| Compound | Space group | System | Method | Result |
|---|---|---|---|---|
| rock-salt MgS | Fm-3m | neutral Mg self-interstitial (Mg_i), 54 atoms per supercell | PBE0 | calculated widest gap in the density of states around EF 3.372 eV; calculated energy separation between the highest filled and lowest empty states 1.062 eV; largest single-site spin moment (m_max) 0.069 Bohr magnetons |
| (010)-oriented AlBN2 surface | Pmc2_1 | thickness t = 20.1 Å | PW91 | calculated bandgap energy 2.04 eV |
| TaGe2 | P6222 | (0001) surface, 17.9 Å film | PBE | vacuum work function 4.50 eV |
| Fe2PtPd | Cmmm | - | SevenNet-l3i5 (machine-learned potential) | Hill shear modulus 53.28 GPa; Young's modulus (Voigt–Reuss–Hill average) 145.2 GPa; Voigt-Reuss-Hill Poisson ratio ν_VRH 0.362 |